Simulation summary

1. VCr2 intermetallic (#63): LDA electronic density of states near the Fermi level (within about 0.2 eV) 0.535 states/eV per atom
2. Bi1 C1 Y3(100) surface (#127), film thickness 10.3 Å: HSE06 electronic density of states near the Fermi level (within about 0.2 eV) 0.548 states/eV per atom